First-principles data

Compound; Space group; Functional; Difference between the minimum direct gap and the fundamental gap (HSE06+SOC) [eV]
Ga5As3Te3; Cm; HSE06 with spin-orbit coupling; 0.00